Compound; Symmetry; System; Method; Result
(001) FeSi-type ruthenium monosilicide surface; P213, No. 198; 9.5 Å thick film; GGA-PBE; surface energy 2.11 J/m²
BiSbTe3; R3m, No. 160; neutral Sb vacancy, 35-atom supercell, referenced to the pure elements; PET-MAD-S 1.6+D3(BJ) (machine-learned potential); energy of formation 1.33 eV